| Compound | Space group | Theory | Remark | Result |
|---|---|---|---|---|
| Bi2 S6 Ta3 | P-62m | r2SCAN, from the Fermi surface | - | average unscreened plasma frequency 2.56 eV |
| B2 K1 O6 Ta1 | Pmn2_1 | DFT (r2SCAN) | - | static dielectric constant κ 11.6 |
| Ca1 Cd2 O6 Te1 | P2_1/c | DFT (r2SCAN) | - | net magnetic moment μ 0.00 μ_B/atom |
| yttrium oxytungstate (Y2WO6) | P2_12_12_1 | DFT (r2SCAN) | without LO-TO splitting | highest optical phonon frequency at Γ 837 cm-1 |